Calculated properties

Compound	Case	Functional	Remark	Frequency of the highest harmonic H mode [cm-1]	Bader charge on H [e]
H_O in low-density a-InGaZnO4 (5.53 g/cm³)	charge -1, with H bonded to Zn at 1.67 Å, Zn at 1.67 Å, and 2.45 Å from the nearest O	r2SCAN meta-GGA	a learned potential made the glass; this method's wavenumbers just missed their lab check	1467	-0.41
V_O+H complex in a-InZnO with In:Zn = 1:5	charge -1, with H bonded to Zn at 1.67 Å, Zn at 1.70 Å, and 2.59 Å from the nearest O	r2SCAN meta-GGA	a learned potential made the glass; this method's wavenumbers just missed their lab check	1680	-0.46
an O vacancy holding one H in amorphous Ga2O3	charge -1, with H bonded to Ga at 1.64 Å, Ga at 1.81 Å, and 2.35 Å from the nearest O	r2SCAN meta-GGA	a learned potential made the glass; this method's wavenumbers just missed their lab check	1643	-0.48
V_O containing one H in amorphous In_2Ga_1Zn_3O_x	charge -1, with H bonded to Zn at 1.54 Å, In at 2.20 Å, and 2.34 Å from the nearest O	r2SCAN meta-GGA	a learned potential made the glass; this method's wavenumbers just missed their lab check	1831	-0.41
H_i defect in amorphous In-Ga oxide, cation ratio In:Ga = 2:1	charge -1, with H bonded to Ga at 1.57 Å, and 2.52 Å from the nearest O	r2SCAN meta-GGA	a learned potential made the glass; this method's wavenumbers just missed their lab check	1816	-0.44
a-In-Ga-Zn-O (In:Ga:Zn = 1:2:1) containing an H_i defect	charge -1, with H bonded to Ga at 1.54 Å, and 2.73 Å from the nearest O	r2SCAN meta-GGA	a learned potential made the glass; this method's wavenumbers just missed their lab check	1980	-0.38
an O vacancy holding one H in amorphous In-Sn-Zn oxide (In:Sn:Zn = 3:1:2)	charge +1, with H bonded to Zn at 1.61 Å, In at 1.92 Å, and 2.56 Å from the nearest O	r2SCAN meta-GGA	a learned potential made the glass; this method's wavenumbers just missed their lab check	1761	-0.41
interstitial H in amorphous Ga-Zn oxide (Ga:Zn = 1:5)	charge -1, with H bonded to Zn at 1.61 Å, Ga at 1.72 Å, and 2.46 Å from the nearest O	r2SCAN meta-GGA	a learned potential made the glass; this method's wavenumbers just missed their lab check	1788	-0.44
V_O containing one H in amorphous In_1Ga_3Zn_2O_x	charge +1, with H bonded to Ga at 1.62 Å, and 2.45 Å from the nearest O	r2SCAN meta-GGA	a learned potential made the glass; this method's wavenumbers just missed their lab check	1648	-0.48
H_i defect in amorphous In-Ga oxide, cation ratio In:Ga = 1:2	charge -1, with H bonded to In at 1.81 Å, Ga at 1.89 Å, and 2.46 Å from the nearest O	r2SCAN meta-GGA	a learned potential made the glass; this method's wavenumbers just missed their lab check	1578	-0.48
V_O containing one H in amorphous In_3Ga_1Zn_1O_x	charge -1, with H bonded to In at 1.75 Å, In at 2.44 Å, and 2.36 Å from the nearest O	r2SCAN meta-GGA	a learned potential made the glass; this method's wavenumbers just missed their lab check	1712	-0.40
an O vacancy holding one H in amorphous In-Ga-Zn oxide (In:Ga:Zn = 4:1:1)	charge -1, with H bonded to In at 1.85 Å, In at 1.99 Å, In at 2.35 Å, and 2.44 Å from the nearest O	r2SCAN meta-GGA	a learned potential made the glass; this method's wavenumbers just missed their lab check	1483	-0.47
an O vacancy holding one H in amorphous In-Ga-Zn oxide (In:Ga:Zn = 2:1:2)	charge -1, with H bonded to In at 1.92 Å, In at 1.92 Å, and 2.52 Å from the nearest O	r2SCAN meta-GGA	a learned potential made the glass; this method's wavenumbers just missed their lab check	1210	-0.47
H_i defect in amorphous In-Zn oxide, cation ratio In:Zn = 2:1	charge -1, with H bonded to Zn at 1.72 Å, In at 1.82 Å, and 2.47 Å from the nearest O	r2SCAN meta-GGA	a learned potential made the glass; this method's wavenumbers just missed their lab check	1684	-0.42
V_O containing one H in amorphous In_1Ga_1Zn_2O_x	charge +1, with H bonded to Ga at 1.60 Å, Ga at 1.82 Å, Zn at 2.24 Å, and 2.47 Å from the nearest O	r2SCAN meta-GGA	a learned potential made the glass; this method's wavenumbers just missed their lab check	1846	-0.48
an O vacancy holding one H in amorphous In-Ga-Zn oxide (In:Ga:Zn = 2:1:1)	charge -1, with H bonded to In at 1.74 Å, and 2.55 Å from the nearest O	r2SCAN meta-GGA	a learned potential made the glass; this method's wavenumbers just missed their lab check	1722	-0.36